Computed values

We ran HISS+SOC on the Ba2Se3(110) surface (space group No. 109) (10.7 Å thick film) and found that its calculated E_g (direct) is 2.352 eV.
We ran SOGGA on the (11-20) surface of Sc4Ag2ZnGa (space group R-3m) (11.8 Å film) and found that its near-Fermi-level density of states (DOS, window half-width ≈ 0.2 eV) is 1.000 states/eV per atom.
When the AgCl6CrTl2(010) surface (space group No. 12) (10.3 Å thick film) is calculated with DFT-r2SCAN, the magnetic moment per atom is 0.30 μB/atom.
When the ClCs3F2(11-20) surface (space group No. 164) (11.0 Å thick film) is calculated with TM (remark: doubtful: it includes the strain energy of another functional's geometry), the surface energy σ is 0.26 J m⁻².
When a neutral missing Ni atom (V_Ni) in Fe7Ni2Pt3 (space group No. 10) (supercell size: 24 atoms, reference: pure elements) is calculated with DFT-r2SCAN, the defect formation enthalpy ΔH_f is 1.88 eV.
We ran HISS on AsIn2Sb (space group No. 129) (remark: doubtful) and found that its near-Fermi-level density of states (DOS, window half-width ≈ 0.2 eV) is 0.281 states/eV per atom.
We ran DFT-r2SCAN on substitutional Ge on the In site (Ge_In) in Ba2In2O5 (space group No. 123) (Ge doping level: 12.5%) and found that its cell parameter a is 4.198 Å, its c-axis lattice parameter is 8.266 Å, its mean distance between the dopant and its 5 nearest neighbours is 1.887 Å and its relative change in mean atomic volume is -1.660 %.
We ran DFT (LDA) on AlCs2H5 (space group No. 123) (remark: doubtful: it includes the strain energy of another functional's geometry) and found that its formation energy per atom is -0.37 eV per atom.
We ran r²SCAN+rVV10 on the Fe3GaTa2(10-10) surface (space group No. 194) (12.5 Å thick film) and found that its near-Fermi-level density of states (DOS, window half-width ≈ 0.2 eV) is 0.785 states/eV per atom, its DOS spin polarization near E_F is 33.43 % and its largest single-site spin moment (m_max) is 3.002 μ_B.
When a (001) slab of RhSb (around 10 Å in thickness) is calculated with DFT-HSE06 (remark: doubtful), the electron work function is 4.80 eV.
When GaHf3MnSb2Zr2 (space group No. 38) is calculated with LDA (VWN), the magnetic moment per atom is 0.36 μB/atom.
We ran DFT-PBEsol on Si2Ta2Ti (space group No. 127) and found that its c33 is 335.1 GPa, its c44 is 158.5 GPa, its ν_H is 0.228, its polycrystalline longitudinal elastic wave velocity v_l is 6.153 km s⁻¹, its transverse wave speed c_T in a polycrystalline solid is 3.653 km s⁻¹ and its Debye temperature derived from elastic moduli is 486.6 K.